formula	symmetry	case	functional	volume per atom [Å^3/atom]
CsRbMg3SiAs4	P2	-	LDA	26
HgGeSe	Pmn2_1	-	LDA	23
CaNiAg4	P-6m2	-	r²SCAN+rVV10	19
GaAl3N3As	P3m1	-2.4% biaxial strain in the (0001) plane	LDA	13